Computed values

MnB2 (P6/mmm), Mo substitutional on Mn (Mo_Mn), substitution level 1/8 by GGA-PBE => DOS within ~0.4 eV of EF 0.317 states/eV per atom, spin polarisation near the Fermi level -17.63 %, net spin magnetization integrated over the cell 1.012 μ_B, maximum site-projected spin moment 2.326 μ_B
TiTaNb2C4 (P4mm) by r2SCAN+rVV10+SOC => DOS within ~0.4 eV of EF 0.319 states/eV per atom
ZrGa3 (C2/m) by GGA-PBE => DOS within ~0.4 eV of EF 0.248 states/eV per atom
B1 CdO by r²SCAN => DOS within ~0.4 eV of EF 0.237 states/eV per atom
Al4Ba (I4/mmm), Si substitutional on Al (Si_Al) (5-fold site), substitution level 1/20 by WC => DOS within ~0.4 eV of EF 0.323 states/eV per atom
ordered W0.5Mo0.5N (P3m1), O substitutional on N (O_N) (site 4 of 4), with 6.25% oxygen by DFT-LDA => DOS within ~0.4 eV of EF 0.412 states/eV per atom
L12 Al3Sc (Pm-3m), Ti substitutional on Sc (Ti_Sc), with 6.25% titanium by GGA-PBEsol => DOS within ~0.4 eV of EF 0.332 states/eV per atom
Ni3CoSi8 (Cmmm) by r²SCAN => DOS within ~0.4 eV of EF 0.162 states/eV per atom
ScTe (P63/mmc) by rSCAN => DOS within ~0.4 eV of EF 0.616 states/eV per atom
Ga2Th (P6/mmm) by r2SCAN+SOC (remark: doubtful) => DOS within ~0.4 eV of EF 0.252 states/eV per atom
4H hexagonal Ag by GGA-PBEsol (remark: doubtful) => DOS within ~0.4 eV of EF 0.274 states/eV per atom
HfTi2C3 (P-3m1), neutral Ti vacancy, 24-atom cell by GGA-PBE => DOS within ~0.4 eV of EF 0.294 states/eV per atom
Si4Ge3C (P-43m), P substitutional on Ge (P_Ge), substitution level 1/24 by DFT-LDA => DOS within ~0.4 eV of EF 0.118 states/eV per atom
HfTiSi2 (Pmc21), Mn substituting for Ti, 1 in 8 by GGA-PBE => DOS within ~0.4 eV of EF 0.408 states/eV per atom, spin polarisation near the Fermi level 7.68 %, net spin magnetization integrated over the cell 2.916 μ_B, maximum site-projected spin moment 2.904 μ_B
CuMnSb (F-43m), Sn substitutional on Sb (Sn_Sb), substitution level 1/8 by GGA-PBEsol (remark: not the ground state) => DOS within ~0.4 eV of EF 0.493 states/eV per atom, spin polarisation near the Fermi level -33.05 %, net spin magnetization integrated over the cell 33.67 μ_B, maximum site-projected spin moment 3.804 μ_B
Al3PdHf2 (R-3m), Au substitutional on Pd (Au_Pd), substitution level 1/4 by WC => DOS within ~0.4 eV of EF 0.770 states/eV per atom
NiCoSi4 (Pmmn) by r²SCAN => DOS within ~0.4 eV of EF 0.172 states/eV per atom
rock-salt YS (Fm-3m), neutral Y vacancy, 32-atom cell by DFT-LDA => DOS within ~0.4 eV of EF 0.426 states/eV per atom
HfZr2TiN4 (P2/m) by GGA-PBE => DOS within ~0.4 eV of EF 0.372 states/eV per atom
Si7C (P-4m2), neutral Si vacancy defect (Vac_Si) (site 3 of 4), supercell of 32 atoms by GGA-PBE => DOS within ~0.4 eV of EF 0.195 states/eV per atom
VMo2WS3O5 (Cm) by PBE+D3(BJ) (remark: doubtful) => DOS within ~0.4 eV of EF 0.190 states/eV per atom
Ti3Hf2CN4 (R3m), Zr substitutional on Hf (Zr_Hf) (next to 6 N), with 16.7% zirconium by GGA-PBEsol => DOS within ~0.4 eV of EF 0.343 states/eV per atom
NiSnSb2 (R3m), In substituting for Ni, 1 in 7 by DFT-LDA => DOS within ~0.4 eV of EF 0.462 states/eV per atom
PdRuGdSi2 (I-4m2) by GGA-PBE => DOS within ~0.4 eV of EF 0.547 states/eV per atom, spin polarisation near the Fermi level -12.84 %, maximum site-projected spin moment 6.986 μ_B
Al12NbTa2Ti (Pmmm), neutral Al-on-Ta antisite defect (Al_Ta), supercell of 32 atoms by SCAN => DOS within ~0.4 eV of EF 0.286 states/eV per atom
Cr2VCs3F12 (Amm2) by GGA-PBE => DOS within ~0.4 eV of EF 0.219 states/eV per atom, spin polarisation near the Fermi level 100 %, maximum site-projected spin moment 2.765 μ_B
WCrTi4N6 (C2/m) by GGA-PBEsol => DOS within ~0.4 eV of EF 0.483 states/eV per atom, spin polarisation near the Fermi level 5.08 %, maximum site-projected spin moment 2.017 μ_B
Heusler SnAg2Li, Cd substitutional on Ag (Cd_Ag), with 25% cadmium by GGA-PBE => DOS within ~0.4 eV of EF 0.220 states/eV per atom
Co9S8 (Fm-3m), Ni substituting for Co (6-fold site), 1 in 18 by r²SCAN => DOS within ~0.4 eV of EF 0.451 states/eV per atom
ordered Si0.5Ge0.25Sn0.25 (P3m1), C substitutional on Ge (C_Ge) (next to 1 Si and 3 Sn), substitution level 1/8 by optB86b-vdW => DOS within ~0.4 eV of EF 0.086 states/eV per atom
ordered Sn0.25Si0.25Ge0.5 (Pm), neutral Ge vacancy defect (Vac_Ge) (site 1 of 6), supercell of 24 atoms by PW91 => DOS within ~0.4 eV of EF 0.179 states/eV per atom
Sn4S3Se4Te (P3m1), As substituting for S (site 2 of 3), 11.1% As by rev-vdW-DF2 => DOS within ~0.4 eV of EF 0.319 states/eV per atom